formula; symmetry; system; method; remark; ΔE_sub [eV]
rock-salt HfC; Fm-3m; P substituting for C, 1 in 16; DFT (LDA); doubtful: it includes the strain energy of another functional's geometry; 0.51
t-Te; -; arsenic substitutional, 1-in-27 doping, with +1.2% equibiaxial strain parallel to (0001); DFT (PBE); doubtful: it includes the strain energy of another functional's geometry; 0.21
tetragonal ZrFePdSi2; I-4m2, tetragonal; substitutional molybdenum impurity at the zirconium site, 1-in-5 replacement; DFT (PBE); -; 2.94
trigonal Cs3Sb2Cl9; P321, trigonal; substitutional lead impurity at the antimony site, 1-in-4 replacement; DFT (LDA); -; 0.10
rhombohedral Au5Sn; R32, rhombohedral; substitutional bismuth impurity at the tin site, 1-in-4 replacement; DFT (PBE); doubtful; 0.42
orthorhombic IrPtSi2; Pmn21, orthorhombic; substitutional arsenic impurity at the silicon site (site 1 of 2), 1-in-16 replacement; SevenNet-l3i5 (machine-learned potential); -; 0.86
orthorhombic SrAuAs; Cmcm, orthorhombic; substitutional tin impurity at the arsenic site, biaxially strained by +3% in the ordered crystal's own (10-10) plane, 1 out of 8; PBEsol+D3(BJ); doubtful: it includes the strain energy of another functional's geometry; 0.36
hexagonal ZrTiInN; P-6m2, hexagonal; substitutional cadmium impurity at the indium site (next to 6 In and 6 Ti), 1-in-8 replacement; DFT (PBE); -; 0.20
trigonal CuZnS2; P3m1, trigonal; substitutional gold impurity at the copper site, 1-in-9 doping, with +2% equibiaxial strain parallel to (0001); PET-OMat-S (machine-learned potential); -; 0.71
B2 CaHg; -; substitutional aluminum impurity at the mercury site, 1-in-16 replacement; MACE-MPA-0 (machine-learned potential); -; 0.74
monoclinic Sn2GeSi5; Cm, monoclinic; substitutional phosphorus impurity at the silicon site (site 8 of 10), 1-in-30 replacement; DFT (r2SCAN); doubtful; 0.40
monoclinic Al3GaO6; Cm, monoclinic; substitutional zinc impurity at the gallium site, 1-in-4 replacement; DFT (PBE); -; 3.02